Computed values

SrAg2SnS4 (space group I222), -2.4% uniaxial strain along [010], other dimensions held
functional: HSE06 hybrid DFT
calculated smallest direct gap: 1.978 eV

AlGa2B2P5 (space group R3m, rhombohedral)
functional: HSE06 hybrid DFT
calculated smallest direct gap: 1.572 eV

ScGaCu2O4 (space group P-3m1, trigonal), using the Cu2GaAlO4 cell parameters
functional: LDA+U
calculated smallest direct gap: 2.490 eV

Cd4GeSiO8 (space group P2/m), on the lattice of Cd4SnSiO8
functional: DFT (PBEsol)
calculated smallest direct gap: 0.495 eV